Calculated properties

TaHfCN in R-3m, rhombohedral; DFT-PBEsol; volume: 11 Å3/atom
ordered CaMg0.5Zn1.5 in R-3m, rhombohedral; r²SCAN+SOC; mean density of states in a window of roughly ±0.4 eV centred on E_F: 0.547 states/eV per atom
MgHfN2 in I41/amd; DFT-r2SCAN; a-axis lattice constant: 4.406 Å; lattice constant c: 9.118 Å
Ag3MnF7 in Cm, (010) surface, 3.5 Å film; DFT-HSE06; highest spin magnetic moment among all atomic sites: 2.618 Bohr magnetons
orthorhombic NiGe in Pnma, orthorhombic, (010) surface plane, film thickness 5.1 Å; MACE-MPA-0 (machine-learned potential); surface energy σ: 1.4 J/m2
wurtz-stannite HgCu2SiSe4, Bi-for-Cu substitution, 1 out of 8; DFT-HSE06; substitution energy: 2.6 eV
ordered InTe0.375Se0.375S0.25, two-dimensional crystal; HISS+SOC; theoretical band gap: 2.3 eV
Pb2Sn2S2TeSe in C2/m; DFT (LDA) (remark: doubtful: it includes the strain energy of another functional's geometry); ΔE_mix vs. R-3m PbSnSSe and R-3m PbSnSTe: 21.73 meV per atom